{"compound": "gas-phase reaction HfCl3I → HfCl2I + Cl", "method": "PBE0-D3(BJ)", "reactant Hf-Cl distance to the leaving group [angstrom]": 2.300, "cumulative Wiberg-Mayer bond order of the leaving ligand to the remaining fragment": 1.09, "relaxed force constant of the cleaved bond, before cleavage [N/m]": 263, "Bader charge of the leaving ligand in the reactant [e]": -0.60, "unrelaxed electronic dissociation energy [kJ mol⁻¹]": 531}
{"compound": "Co substitutional at the Se site of freestanding single-layer 2H-MoSe2", "method": "rev-vdW-DF2", "remark": "its spin or shape changed in this method; such values missed their lab check", "(0/-1) level relative to the valence band maximum [eV]": 1.36, "(0/-1) level's depth below the conduction band minimum [eV]": 0.13, "vacuum-referenced (0/-1) charge transition level [eV]": -4.17}